| Formula | Symmetry | Method | Remark | Magnetization M [μB/atom] |
|---|---|---|---|---|
| Al2GeSe2 | No. 164 | HSE06+D3 | - | 0.0 |
| Rh2BiSb | No. 11 | r2SCAN+D4 | - | 0.0 |
| NaAl3 | No. 194 | r2SCAN meta-GGA | - | 0.0 |
| CuPSe2 | No. 60 | r2SCAN+rVV10 | - | 0.0 |
| Nb8B8O31S | No. 8 | r2SCANh | - | 0.0 |
| Lu7TiPt16Cu8 | No. 123 | r2SCAN meta-GGA | - | 0.0 |
| HgTa2S4 | No. 13 | r2SCAN+rVV10 | the magnetic order is undecided | 0.1 |
| RhSnCl5 | No. 4 | r2SCAN meta-GGA | - | 0.0 |
| Lu16O23 | No. 1 | r2SCAN meta-GGA | - | 0.0 |
| Cu2ZnGeO4 | Pc | HSE06 hybrid DFT | - | 0.0 |
| Co12[BO(OH)2](OH)23 | No. 1 | r2SCAN+U+rVV10 | the magnetic order is undecided | 0.4 |
| Zn2GeO4 | P4122 | r2SCAN+rVV10 | - | 0.0 |
| ZnZrS | No. 129 | HSE06 hybrid DFT | - | 0.0 |
| CaCd2Si2I6F8 | No. 147 | r2SCAN meta-GGA | - | 0.0 |
| TlScSiS4 | No. 12 | r2SCAN meta-GGA | - | 0.0 |
| Pt3Ga2GeSi3 | No. 44 | r2SCAN meta-GGA | - | 0.0 |
| Sc2CuC | No. 129 | r2SCAN meta-GGA | - | 0.0 |
| Sr7Ag24BeF48 | P1 | r2SCAN meta-GGA | the magnetic order is undecided | 0.0 |
| Mo5N6 | No. 193 | r2SCAN meta-GGA | - | 0.0 |
| FeB3 | No. 194 | r2SCAN meta-GGA | - | 0.5 |
| Hg2AlBr2Cl3 | No. 4 | r2SCAN+rVV10 | - | 0.0 |
| ScFe4P2 | No. 136 | r2SCAN meta-GGA | - | 1.4 |
| Li3Ta8Ir8Al3Sn5 | R3m | r2SCAN meta-GGA | - | 0.0 |
| copper(II) molybdate | No. 74 | r2SCAN+U+rVV10 | - | 0.0 |
| GeOs4Te7 | No. 146 | r2SCAN meta-GGA | - | 0.0 |
| YCoGe | No. 129 | r2SCAN meta-GGA | - | 0.0 |
| orthorhombic Sm2TiO5 | - | r2SCAN meta-GGA | 4f moments left out | 0.0 |
| NbW2O8 | P212121 | r2SCAN+U | the magnetic order is undecided | 0.0 |
| SrLa2Rh4As4 | Pmmm | r2SCAN meta-GGA | - | 0.0 |
| silver niobium oxide | No. 148 | r2SCAN meta-GGA | - | 0.0 |
| Na3AlTe3 | No. 14 | r2SCAN+rVV10 | - | 0.0 |
| MnTi2O6 | No. 14 | r2SCAN meta-GGA | - | 0.0 |